r²SCAN+rVV10 predicts that an aluminum dopant on a cobalt site (Al(Co)) in monoclinic Li2CoGeS4 (Pc, no. 7) (site fraction 1/4) has a total spin magnetic moment of the cell of 8 Bohr magnetons and a maximum atom-resolved spin moment of 2.361 Bohr magnetons.